Q: What does DFT-LDA give for Sc-doped wurtzite GaN with Sc on 33.3% of cation sites ((0001) film under +1% biaxial strain, one quasirandom Ga$_{32}$Sc$_{16}$N$_{48}$ supercell, lowest of the unconstrained polarization-reversal paths found, 48 f.u. reversed) (remark: not checked against measurements)?
A: The switching barrier is 78.7 meV per formula unit.

Q: What does HSE06 on r2SCAN geometries give for a Zn atom (bonded to 4 O; 2.96 Å from the defect) at an O vacancy holding two H (charge +2; as one H on metal and a hydroxyl; the missing O was bonded to 2 In and 2 Zn; nearest metals In at 2.2 Å, In at 2.6 Å, Zn at 2.7 Å, Zn at 3.0 Å and In at 3.8 Å) in non-crystalline In–Ga–Zn oxide with [In]:[Ga]:[Zn] = 2:1:2 (remark: such values missed their lab check; a learned potential made the glass; the structure isn't a minimum in HSE06)?
A: The quadrupole coupling C_Q of ⁶⁷Zn is 26.5 MHz.